Simulation summary

| crystal | space group | case | method | remark | result |
|---|---|---|---|---|---|
| UNi<sub>2</sub>Al<sub>3</sub> | P6/mmm | - | r²SCAN | not the ground state; doubtful | lowest optical phonon at the zone centre (negative if imaginary) 132.5 cm⁻¹ |
| ScPt<sub>2</sub>Ni | I4/mmm | - | PET-OMat-S (machine-learned potential) | - | formation energy -0.79 eV per atom |
| LaSc<sub>3</sub>As<sub>4</sub>Se<sub>4</sub> | Pm | - | PET-MAD-S 1.6 (machine-learned potential) | - | formation energy -1.44 eV per atom |
| ordered ZrIn<sub>0.5</sub>Al<sub>0.25</sub>Ga<sub>0.25</sub> | Cmmm | biaxial ε<sub>∥</sub> = -2%, (001) plane | optB88-vdW | doubtful: the average over energy may be far from the value at the Fermi level itself, and can even change the other way | density of states within about 0.4 eV of the Fermi level 0.677 states/eV per atom |
| TiCr<sub>2</sub>AlC<sub>2</sub> | P6<sub>3</sub>/mmc | at p = 5 GPa | PBEsol+SOC | - | density of states within about 0.4 eV of the Fermi level 0.696 states/eV per atom; largest spin moment on one atom 0.401 μB; largest orbital moment on one atom, in size 0.004 μB |
| Sr2InBi5 | I4/mmm | started as Fmmm | HSE03 | - | density of states within about 0.2 eV of the Fermi level 0.525 states/eV per atom; energy relative to the I4/mmm structure 0.00 meV/atom |
| AlGa4NP4 | R3m | - | MS1 | - | hole mass (harmonic mean over directions) 0.275 m_e |
| Pt<sub>6</sub>ZnSb | P4/mmm | biaxial ε<sub>∥</sub> = -1.2%, (001) plane | r²SCAN | - | density of states within about 0.2 eV of the Fermi level 0.502 states/eV per atom; energy relative to the unstrained cell 3.840 meV/atom; mean in-plane stress, positive in tension -3.394 GPa |
| Cu2BiSbS2Cl4 | Amm2 | - | vdW-DF3-opt1 | - | theoretical smallest direct gap 0.505 eV |
| Ca<sub>2</sub>CoZnO<sub>2</sub>S<sub>2</sub> | P3m1 | - | CHGNet 0.3.0 (machine-learned potential) | - | bulk modulus 57 GPa |
| Mg<sub>4</sub>Pt<sub>3</sub>Zn | P4/mmm | - | r²SCAN | - | density of states within about 0.2 eV of the Fermi level 0.263 states/eV per atom |
| FeSeO | P2<sub>1</sub>/c | at p = 5 GPa | PET-OMat-S (machine-learned potential) | - | volume 14.9 Å³ per atom |
| Al<sub>2</sub>Ni | I4/mcm | - | PBEsol+DMFT | - | largest lasting moment of a d shell in the paramagnet 0.006 μB; largest instantaneous moment of a d shell 0.945 μB; mass enhancement of the quasiparticles 1.060 |
| H4CuO2Cl2 | Pmna | at 7.5 GPa | HSE06+D3(BJ) | - | magnetic moment 0.11 μB per atom |
| LaRu<sub>12</sub> | I4/mmm | with the lattice vectors of LaFe<sub>12</sub> | r²SCAN | - | mean distance to the nearest neighbour 2.479 Å; mean distance from the Ru site to its first shell of neighbours 2.622 Å |
| MgCd<sub>2</sub>Zn<sub>4</sub>Te<sub>7</sub> | R3m | biaxial ε<sub>∥</sub> = +1.5%, (0001) plane | PBEsol | - | electron effective mass 0.08 electron masses |